DFT results

V4AuC2S (#187), point defect Ti_V (site 2 of 2), 1 in 16
functional: hybrid DFT (HSE06)
energy of substitution: -0.91 eV

TiCr2 (#227), point defect Sn_Ti, 1 in 8
functional: hybrid DFT (HSE06)
energy of substitution: 0.42 eV

SiN2 (Pa-3), Pt substituting for Si, 1 in 8
functional: DFT (LDA)
remark: doubtful: it includes the strain energy of another functional's geometry
energy of substitution: 4.36 eV

ScNbCo4 (#216), point defect Pt_Co, 1 in 16
functional: MACE-MPA-0 (machine-learned potential)
energy of substitution: -0.80 eV